{"formula": "W(110)/Al₀.₆₇Sc₀.₃₃N(0001)/Pt(111) capacitor, listed top to bottom, with wurtzite Al₀.₆₇Sc₀.₃₃N, short-circuited", "case": "8 cation planes thick, ordered alloy with zigzag chains of the rarer cation, fcc Pt and bcc W strained to fit the film, abrupt single-domain model, polarized away from the top interface, planes counted from the interface that the polarization points away from", "xc": "r2SCAN+rVV10", "remark": "not checked against measurements; an electrode reconstructed", "N(E_F) in cation plane 7 [per eV per cation]": 0.0098, "N(E_F) in cation plane 8 [per eV per cation]": 0.020}
{"formula": "ferroelectric Pca2_1 Hf₀.₅Zr₀.₅O₂(001) film sandwiched between V(110) electrodes under short-circuit conditions", "case": "8 cation planes thick, ordered alloy, bcc V strained to fit the film, abrupt single-domain model, polarization counted from cubic fluorite, polarized from bottom to top, with one O moved from the film's outermost layer into the electrode at the top interface, one per 79 Å², neutral cell, planes counted from the interface that the polarization points away from", "xc": "r2SCAN+rVV10", "remark": "not checked against measurements", "N(E_F) in cation plane 7 [per eV per cation]": 0.037, "N(E_F) in cation plane 8 [per eV per cation]": 0.33}
{"formula": "wurtzite-phase AlN(0001) film with top and bottom RhAl(110) electrodes shorted together", "case": "8 cation planes thick, CsCl-type RhAl strained to fit the film, abrupt single-domain model, polarized from bottom to top, with one N vacancy in the outermost layer at the top interface, one per 83 Å², neutral cell, planes counted from the interface that the polarization points away from", "xc": "r2SCAN+rVV10", "remark": "not checked against measurements; the electrode is strained by up to 6.4%", "N(E_F) in cation plane 7 [per eV per cation]": 0.0050, "N(E_F) in cation plane 8 [per eV per cation]": 0.017}
{"formula": "(001)-oriented polar orthorhombic Hf₀.₅Zr₀.₅O₂ film (space group Pca2_1) between two short-circuited CoAl(110) electrodes", "case": "8 cation planes thick, ordered alloy, CsCl-type CoAl strained to fit the film, abrupt single-domain model, polarization counted from cubic fluorite, polarized from bottom to top, with one O vacancy in the outermost layer at the top interface, one per 79 Å², neutral cell, planes counted from the interface that the polarization points away from", "xc": "r2SCAN+rVV10", "remark": "not checked against measurements; the electrode is strained by up to 6.9%; the defect may be spread over several sites", "N(E_F) in cation plane 7 [per eV per cation]": 0.0058, "N(E_F) in cation plane 8 [per eV per cation]": 0.087}
{"formula": "hexagonal wurtzite Al₀.₆₇Sc₀.₃₃N(0001) slab between the Ta-terminated (111) surfaces of two TaN electrodes shorted together", "case": "8 cation planes thick, ordered alloy with zigzag chains of the rarer cation, rock-salt TaN strained to fit the film, abrupt single-domain model, polarized from bottom to top, with one N moved from the film's outermost layer into the electrode at the top interface, one per 55 Å², neutral cell, planes counted from the interface that the polarization points away from", "xc": "r2SCAN+rVV10", "remark": "not checked against measurements; the electrode is strained by up to 5.4%; an electrode reconstructed; the defect may be spread over several sites", "N(E_F) in cation plane 7 [per eV per cation]": 0.017, "N(E_F) in cation plane 8 [per eV per cation]": 0.066}
{"formula": "a shorted capacitor of wurtzite Al0.67Sc0.33N (0001) between Ti-ended TiN(111) electrodes", "case": "8 cation planes thick, ordered alloy with zigzag chains of the rarer cation, rock-salt TiN strained to fit the film, abrupt single-domain model, with W in place of the metal of the electrode's first plane at its top interface, polarized toward the top interface, planes counted from the interface that the polarization points away from", "xc": "r2SCAN+rVV10", "remark": "not checked against measurements; the electrode is strained by up to 5.6%; an electrode reconstructed", "N(E_F) in cation plane 7 [per eV per cation]": 0.0097, "N(E_F) in cation plane 8 [per eV per cation]": 0.057}
{"formula": "hexagonal wurtzite Zn₀.₆₇Mg₀.₃₃O(0001) slab between the N-terminated (111) surfaces of two ZrN electrodes shorted together", "case": "8 cation planes thick, ordered alloy with zigzag chains of the rarer cation, rock-salt ZrN strained to fit the film, abrupt single-domain model, planes counted from the interface that the polarization points away from", "xc": "r2SCAN+rVV10", "remark": "not checked against measurements; an electrode reconstructed", "N(E_F) in cation plane 7 [per eV per cation]": 0.00025, "N(E_F) in cation plane 8 [per eV per cation]": 0.0021}
{"formula": "short-circuited TiN(111)/Hf₀.₅Zr₀.₅O₂(001)/TiN(111) capacitor with a polar Pca2_1 film and Ti-terminated electrodes", "case": "8 cation planes thick, ordered alloy, rock-salt TiN strained to fit the film, abrupt single-domain model, polarization counted from cubic fluorite, polarized from bottom to top, with one added H atom between cation planes 2 and 3 from the bottom, one per 79 Å², neutral cell, planes counted from the interface that the polarization points away from", "xc": "r2SCAN+rVV10", "remark": "not checked against measurements; the defect may be spread over several sites; the film became distorted at an interface", "N(E_F) in cation plane 7 [per eV per cation]": 0.089, "N(E_F) in cation plane 8 [per eV per cation]": 0.36}
{"formula": "wurtzite-structured ZnO(0001) thin film with zirconium (0001) top and bottom electrodes shorted together", "case": "8 cation planes thick, hcp Zr strained to fit the film, single domain, planes counted from the interface that the polarization points away from", "xc": "r2SCAN+rVV10", "remark": "not checked against measurements; an interface reacted", "N(E_F) in cation plane 7 [per eV per cation]": 0.088, "N(E_F) in cation plane 8 [per eV per cation]": 0.13}
{"formula": "shorted MIM capacitor with a wurtzite Al₀.₆₇Sc₀.₃₃N(0001) dielectric and Mo(110) electrodes", "case": "8 cation planes thick, ordered alloy with zigzag chains of the rarer cation, bcc Mo strained to fit the film, abrupt single-domain model, with Hf in place of all the outermost cations at its top interface, polarized away from the top interface, planes counted from the interface that the polarization points away from", "xc": "r2SCAN+rVV10", "remark": "not checked against measurements", "N(E_F) in cation plane 7 [per eV per cation]": 0.011, "N(E_F) in cation plane 8 [per eV per cation]": 0.051}